First-principles data

crystal; symmetry; system; theory; remark; result
Cr7Ge; Pm-3; -; HSE06 hybrid DFT; -; lowest optical phonon at the zone centre (negative if imaginary) 149.0 cm⁻¹
SiC2As4; Pn-3m; -; r2SCAN+SOC; -; density of states within about 0.4 eV of the Fermi level 0.765 states/eV per atom
Hf2VTiN4; Pmm2; -; mBEEF; doubtful: it includes the strain energy of another functional's geometry; formation energy -1.7 eV/atom
ZrTi4MoN6; P3m1; -; DFT (PBEsol); -; formation energy -1.6 eV/atom
ScHfZnCd; P4mm; -; DFT-LDA; -; "density of states within about 0.2 eV of the Fermi level 0.852 states/eV per atom; mean Fermi velocity 2.364 10⁵ m/s"
V6Mn4CoPd; I4/mmm; -; MS-B86bl; -; magnetic moment 0.1 μB/atom
Ti6AgGe; P-6m2; -; DFT (PBEsol); doubtful; "resistivity from phonons at 300 K (in the basal plane) 89.81 μΩ cm; resistivity from phonons at 300 K (along c) 169.6 μΩ cm; electron-phonon coupling constant λ 0.371; electrons' mean free path at 300 K 2.097 nm"
InPt2Si2; C2/m; -; rev-vdW-DF2; -; density of states within about 0.2 eV of the Fermi level 0.250 states/eV per atom
BaAuGaGe2; I-4m2; -; HSE06 hybrid DFT; -; density of states within about 0.2 eV of the Fermi level 0.218 states/eV per atom
ordered Mg0.75Zn0.25Se0.75Te0.25; Pm; -; HSE06 hybrid DFT; -; calculated smallest direct gap 2.833 eV
TiS2; P42/mnm; under an applied pressure of 2 GPa; r2SCAN meta-GGA; without LO-TO splitting; highest zone-center phonon 416 cm-1
Y6AlGaCN; F-43m; -; HSE06 hybrid DFT; -; "density of states within about 0.4 eV of the Fermi level 0.253 states/eV per atom; shear modulus (Hill average) 73.27 GPa; Young's modulus (Hill average) 172.8 GPa; highest zone-centre vibration of the computed cell 493.7 cm⁻¹; energy of mixing from Y6AlGaN2 and Y6AlGaC2 in the Fm-3m structure -13.32 meV/atom; Poisson's ratio (Hill average) 0.179"
Tl4Bi; P-3m1; -; r2SCAN meta-GGA; -; volume 31 Å³/atom
PbSnSSe; R3m; +0.8% biaxial strain in the (0001) plane; HSE06 hybrid DFT; -; "calculated smallest direct gap 0.262 eV; energy relative to the unstrained cell 0.640 meV/atom; mean in-plane stress, positive in tension 0.542 GPa"
AlB2N3; Imm2; -; DFT (PBEsol); without LO-TO splitting; highest zone-center phonon 944 cm-1
SrPt2Hg3; P6/mmm; under +2.25% shear between [0001] and [11-20]; MS-B86bl; -; "density of states within about 0.2 eV of the Fermi level 0.393 states/eV per atom; energy relative to the unstrained cell 1.372 meV/atom; shear stress 0.851 GPa"
VTaAl6; P4/mmm; -; vdW-DF-cx; doubtful: it includes the strain energy of another functional's geometry; formation energy -0.3 eV/atom
Rb3ScBr6; R-3; -; DFT (PBEsol); -; "elastic constant C33 14.84 GPa; elastic constant C44 3.98 GPa; Poisson's ratio (Hill average) 0.362; longitudinal speed of sound in a polycrystal 2.271 km/s; transverse speed of sound in a polycrystal 1.055 km/s; elastic Debye temperature 105.6 K"
HfCl2I2; P2/c; -; PET-OMat-S+D3(BJ) (machine-learned potential); -; highest zone-centre vibration of the computed cell 289.9 cm⁻¹
Ge3SSe5; P3m1; -; rVV10; -; density of states within about 0.2 eV of the Fermi level 0.342 states/eV per atom
CaYC4; Cmmm; +3% uniaxial strain along [001]; N12; -; volume 14 Å³/atom
ordered Sr0.5Ca0.5RhSn; Imma; -; SevenNet-l3i5 (machine-learned potential); -; "transverse speed of sound in a polycrystal 1.357 km/s; elastic Debye temperature 152.2 K"
LiPbN; P63mc; -; DD-r2SCANH; -; calculated band gap 2.0 eV
CaLaRu2Sn2; P4mm; (001) biaxial strain, ε = +1.5%; MACE-MPA-0 (machine-learned potential); -; volume 25 Å³/atom